First-principles data

| compound | case | theory | remark | C_Q(²H) [MHz] | asymmetry parameter of the nuclear quadrupole interaction |
|---|---|---|---|---|---|
| amorphous InGaZnO₄ cooled from the melt at 3 K/ps | H atom (neighbours Ga at 1.63 Å (which has 3 O), In at 2.13 Å (5 O); nearest O at 2.55 and 2.68 Å) at interstitial H (charge -1; as H on metal; nearest metals Ga at 1.6 Å, In at 2.1 Å, Zn at 2.6 Å, Zn at 3.2 Å and Zn at 3.3 Å) | r2SCAN | such values missed their lab check, which had only other elements; a learned potential made the glass; usually not the lowest form at this charge; includes a lasting rearrangement of the glass | 0.055 | 0.43 |